DFT results

[HSE06] hexagonal HfZr5Se6 (P-62m) (remark: without LO-TO splitting): top optical phonon = 281 cm⁻¹
[SevenNet-0 (machine-learned potential)] orthorhombic PbAg2GeO4 (I222) (remark: without LO-TO splitting): top optical phonon = 616 cm⁻¹
[PET-OMat-S (machine-learned potential)] monoclinic BaAuBiSe3 (P21/m) (remark: without LO-TO splitting): top optical phonon = 177 cm⁻¹
[MACE-MPA-0 (machine-learned potential)] cubic Ba4Pt (Pm-3m) (remark: without LO-TO splitting): top optical phonon = 90 cm⁻¹
[PBEsol] trigonal Co6NiGe4 (P3m1) (remark: without LO-TO splitting): top optical phonon = 333 cm⁻¹
[HSEsol] Y4AlS3 (I4/mmm) (remark: without LO-TO splitting): top optical phonon = 344 cm⁻¹
[PBEsol] ZrCrIr6 (P4/mmm) (remark: without LO-TO splitting): top optical phonon = 238 cm⁻¹
[MACE-MPA-0 (machine-learned potential)] NbGe2 (Pnma) (remark: without LO-TO splitting): top optical phonon = 279 cm⁻¹
[PBEsol] tetragonal MoRu5Si4 (P4/mmm) (remark: without LO-TO splitting): top optical phonon = 464 cm⁻¹
[PET-OMat-S (machine-learned potential)] monoclinic Li3MgRu4Zn4 (Cm) (remark: without LO-TO splitting): top optical phonon = 506 cm⁻¹
[PBEsol] tetragonal MgCo2Pb (P4/mmm) (remark: without LO-TO splitting): top optical phonon = 309 cm⁻¹
[MACE-MPA-0 (machine-learned potential)] La3In2Ga (P-3m1) (remark: without LO-TO splitting): top optical phonon = 126 cm⁻¹
[SevenNet-0 (machine-learned potential)] orthorhombic MgCd2SeTe2 (Immm) (remark: without LO-TO splitting): top optical phonon = 197 cm⁻¹
[EAM (force field)] tetragonal Fe2Pd9Cu (P4/mmm) (remark: without LO-TO splitting): top optical phonon = 227 cm⁻¹
[MACE-MPA-0 (machine-learned potential)] tetragonal Ti3RuZn2 (P4/mmm) (remark: without LO-TO splitting): top optical phonon = 245 cm⁻¹
[PBEsol] rhombohedral ScAlO3 (R-3) (remark: without LO-TO splitting): top optical phonon = 724 cm⁻¹
[HSE06] orthorhombic Zn7Cu (Fmmm) (remark: without LO-TO splitting): top optical phonon = 198 cm⁻¹
[PBEsol] tetragonal Zr5Zn4Al (P4/mmm) (remark: without LO-TO splitting): top optical phonon = 300 cm⁻¹
[r2SCAN+D3(BJ)] triclinic C3H6Cl6Si3 (P-1), pressurized to 2 GPa (remark: without LO-TO splitting): top optical phonon = 3132 cm⁻¹
[MACE-MPA-0 (machine-learned potential)] TaMoFe4 (P-3m1) (remark: without LO-TO splitting): top optical phonon = 285 cm⁻¹
[PBEsol] cubic ScPtCuSn (F-43m) (remark: without LO-TO splitting): top optical phonon = 223 cm⁻¹
[PET-MAD-S 1.6 (machine-learned potential)] monoclinic C3H9Br2IS (C2/c) (remark: without LO-TO splitting): top optical phonon = 3139 cm⁻¹
[rVV10] orthorhombic CBr2S4 (Pna21) (remark: without LO-TO splitting): top optical phonon = 990 cm⁻¹
[PBEsol] rhombohedral Nb2ZnAl3 (R-3m) (remark: without LO-TO splitting): top optical phonon = 534 cm⁻¹